Computed values

Task: estimate the r²SCAN+rVV10 result for Fm-3m K2O(111) on I4/mmm Ca4As2O(101).
Answer: work of separation 0.953 J/m², shortest distance across 2.19 Å and interface dipole -1.78 eV